Simulation summary

L12 La3In (space group Pm-3m) was studied in DFT (r2SCAN), where its shear modulus equals 22 GPa and its Young's modulus E equals 56 GPa.

Within DFT (r2SCAN), Sc₂Zr₃Ge₄ (space group No. 62) is found to have a shear modulus of 53 GPa and a Young's modulus E of 136 GPa.

Ca₆MoO₈ (space group No. 225) was studied in DFT (r2SCAN), where its shear modulus equals 72 GPa and its Young's modulus E equals 178 GPa.

NdThPd₆ (space group No. 123) was studied in DFT (r2SCAN), where its shear modulus equals 60 GPa and its Young's modulus E equals 157 GPa.

CaHf₃N₄ (space group No. 166) was studied in DFT (r2SCAN), where its shear modulus equals 161 GPa and its Young's modulus E equals 390 GPa.

A15 V₃As (space group No. 223) was studied in DFT (PBEsol), where its shear modulus equals 120 GPa and its Young's modulus E equals 303 GPa.

PtAu2Sn4 (space group C2/m) was studied in r2SCAN+rVV10, where its shear modulus equals 33 GPa and its Young's modulus E equals 89 GPa.

Within DFT (r2SCAN), ScZrSn (space group No. 194) is found to have a shear modulus of 49 GPa and a Young's modulus E of 124 GPa.

Within DFT (r2SCAN), BaAuGa2Ge (space group I4mm) is found to have a shear modulus of 29 GPa and a Young's modulus E of 75 GPa.

Ag₇Al₃ (space group No. 59) was studied in DFT (r2SCAN), where its shear modulus equals 34 GPa and its Young's modulus E equals 92 GPa.

Within DFT (r2SCAN), EuAg₄Ga (space group No. 65) is found to have a shear modulus of 28 GPa and a Young's modulus E of 76 GPa.

ScTeSe (space group No. 2) was studied in r2SCAN+rVV10, where its shear modulus equals 27 GPa and its Young's modulus E equals 70 GPa.

chalcopyrite MgSiAs₂ was studied in r2SCAN+rVV10, where its shear modulus equals 32 GPa and its Young's modulus E equals 82 GPa.

Within DFT (r2SCAN), CaLaCo₄Ge₄ (space group No. 123) is found to have a shear modulus of 60 GPa and a Young's modulus E of 149 GPa.

Ba₄AsBr₅ (space group No. 71) was studied in r2SCAN+rVV10, where its shear modulus equals 12 GPa and its Young's modulus E equals 31 GPa.

layered perovskite Ca₃Ti₂O₇ was studied in DFT (r2SCAN), where its shear modulus equals 79 GPa and its Young's modulus E equals 202 GPa.

ScZr₄Se₈ (space group No. 166) was studied in DFT (r2SCAN), where its shear modulus equals 38 GPa and its Young's modulus E equals 94 GPa.

Within DFT (r2SCAN), Sr₂Ru₃O₁₀ (space group No. 2) is found to have a shear modulus of 29 GPa and a Young's modulus E of 77 GPa.

Within DFT (r2SCAN), Eu₃V₂O₇ (space group No. 139) is found to have a shear modulus of 91 GPa and a Young's modulus E of 233 GPa.

rutile MgF₂ (space group No. 136) was studied in r2SCAN+rVV10, where its shear modulus equals 55 GPa and its Young's modulus E equals 141 GPa. Experimentally, it has a shear modulus of 53.9 GPa and a Young's modulus of 142 GPa (293 K).

Er₄PSe₃ (space group No. 65) was studied in DFT (r2SCAN), where its shear modulus equals 52 GPa and its Young's modulus E equals 130 GPa.

FeZn₆ (space group No. 225) was studied in DFT (r2SCAN), where its shear modulus equals 43 GPa and its Young's modulus E equals 113 GPa.

La2Ni3Zn (space group R-3m) was studied in DFT (r2SCAN), where its shear modulus equals 18 GPa and its Young's modulus E equals 51 GPa.

Within r2SCAN+U, CeNiTeO₆ (space group No. 102) is found to have a shear modulus of 57 GPa and a Young's modulus E of 153 GPa.